DFT results

Calculations on Pd9Sn2Y (space group P4/mmm, tetragonal) with r2SCAN yield a theoretical bandgap energy of 0.00 eV.
With HSE06, we obtain for BrCl2Cs2IYb (space group I4mm, tetragonal) a theoretical bandgap energy of 3.15 eV.
Calculations on LaP2S7Tl2 (space group C2/m, monoclinic) with HSE06 yield a theoretical bandgap energy of 3.06 eV.
Calculations on CrF11Hf2Na (space group P-1, triclinic) with HSE06 yield a theoretical bandgap energy of 4.28 eV.
With HSE06, we obtain for AlIn2Sb3 (space group I-4m2, tetragonal) a theoretical bandgap energy of 0.94 eV.
With HSE06, we obtain for CH6CaN2O10Re2 (space group P-1, triclinic) a theoretical bandgap energy of 4.79 eV.
With r2SCAN, we obtain for S2Se2V3 (space group C2/m, monoclinic) a theoretical bandgap energy of 0.00 eV.
Calculations on C7H11NO5 (space group P-1, triclinic) with HSE06 yield a theoretical bandgap energy of 3.78 eV.
Calculations on CeGeSe4Tl2 (space group P2/m, monoclinic) with r2SCAN+rVV10 yield a theoretical bandgap energy of 0.34 eV.
Calculations on Tl2Hg2PdCl8 (space group C2/m) with GW (G0W0@r2SCAN) yield a theoretical bandgap energy of 3.66 eV.
Calculations on Ba2PtBiN (space group P4/mmm) with HSE06 yield a theoretical bandgap energy of 0.00 eV.
Calculations on Na4O6 (space group Cc, monoclinic) with HSE06 yield a theoretical bandgap energy of 0.19 eV.
Calculations on NdPmO2Se (space group P3m1) with r2SCAN (remark: 4f levels left out) yield a theoretical bandgap energy of 2.51 eV.
Calculations on AlGaPt (space group F-43m, cubic) with r2SCAN yield a theoretical bandgap energy of 0.00 eV.
Calculations on AuLa3Te2 (space group C2/m, monoclinic) with HSE06 yield a theoretical bandgap energy of 0.00 eV.
With HSE06, we obtain for O3PuRb (space group Pm-3m, cubic) a theoretical bandgap energy of 2.57 eV.